DFT results

Calculations on a Zn atom (bonded to 4 O; 3.06 Å from the defect) at an O vacancy (charge 0; the missing O was bonded to 2 In and 1 Zn; nearest metals Zn at 1.6 Å, In at 1.9 Å, In at 2.3 Å, Zn at 2.7 Å and Zn at 3.1 Å) in a-InZnO (In:Zn = 1:3) with HSE06 on r²SCAN geometries (remark: such values missed their lab check; a learned potential made the glass; it may ionize in a larger cell) yield a zinc-67 quadrupolar coupling C_Q of -28.4 MHz.
With r²SCAN, we obtain for wurtzite GaN containing 8.33 at.% gadolinium relative to total cations ((0001) film at -1% biaxial strain, one quasi-random Ga44Gd4N48 cell) (remark: not checked against measurements) a piezoelectrically stiffened longitudinal sound velocity along the c axis of 7.43 km/s.
Calculations on a surface Co atom (bonded to 9 Co, and to S of the adsorbate; 0.1 Å above the adsorbate-free surface's top heavy atom; one of 2 alike) beside intact adsorbed MeSH on bare Co(0001) slab (coverage 1.19 per nm²) with PBEsol ΔSCF on r²SCAN+rVV10 geometries (remark: its lab check passed, but had no case like this; at best metastable, as a reacted form is lower; about the mean of a spin-split line) yield an EB(Co 2p3/2) − EB(substrate Co 2p3/2) of -0.12 eV.
With LDA, we obtain for Ce-alloyed polar Pca2₁ HfO2 with Ce on 6.25% of cation sites ((001) film at +1% biaxial strain, one quasi-random Hf30Ce2O64 cell, single domain, axis 1 the long one and 3 along the polarization as counted from fluorite) (remark: not checked against measurements) a stiffness matrix element C44 of 91 GPa, a stiffness matrix element C55 of 89 GPa and a stiffness matrix element C66 of 126 GPa.
Calculations on the F_O defect in amorphous InGaZnO4 with a low mass density of 5.53 g cm⁻³ (at an O site originally bonded to Ga at 1.86 Å, Zn at 1.94 Å, In at 2.32 Å, In at 2.40 Å, Fermi level at the conduction band minimum, against ½F2 and ½O2) with HISS (remark: a learned potential made the glass; not checked against measurements; one site in one model) yield an E_form, charge state +1 of -0.39 eV and an E_form, charge state -1 of 0.43 eV.
Calculations on a hydrogen interstitial in alpha-Al2O3 (net spin 1 μB at charge 0 and 0 μB at charge -1) with HSE06 + one-dimensional multiphonon theory (remark: one charge is never the lowest (negative U); such values missed their lab check badly, and real capture can be far faster) yield a direct nonradiative multiphonon electron capture cross section at T = 300 K, initial charge state 0 of 1.2e-14 cm², a direct nonradiative multiphonon electron capture cross section at T = 150 K, initial charge state 0 of 1.4e-14 cm², a direct nonradiative multiphonon electron capture cross section at T = 450 K, initial charge state 0 of 1.3e-14 cm², a direct multiphonon electron capture coefficient at 300 K for the defect in charge state 0 of 2.3e-07 cm³/s and a local Arrhenius activation energy of the electron-capture cross-section σn at about 300 K, trap charge 0 before capture of 0.00 eV.
With r²SCAN, we obtain for an O atom (bonded to 2 Ga and 1 Zn; 3.20 Å from the defect) at an O vacancy (charge +2; the missing O was bonded to 2 Ga and 1 Zn; nearest metals Ga at 1.9 Å, Ga at 2.0 Å, Zn at 2.2 Å, Zn at 3.1 Å and Ga at 3.2 Å) in a-GaZnO (Ga:Zn = 1:1) (remark: such values missed their lab check; a learned potential made the glass) a ¹⁷O quadrupole coupling constant (C_Q) of 5.22 MHz and an electric field gradient asymmetry parameter of 0.37.
With RPBE//r²SCAN+rVV10, we obtain for the reaction Ru(dmpd)2 → C14H21Ru* + H* (by C-H scission; Ru(dmpd)2 = bis(2,4-dimethylpentadienyl)ruthenium) on Mo(110) (clean surface) (1.12 nm² cell) (remark: r2SCAN+rVV10 missed its lab check on barriers; the adsorbed molecule has a nearly broken bond) an ETS − EIS, with the adsorbed state as initial state (IS) of 0.29 eV.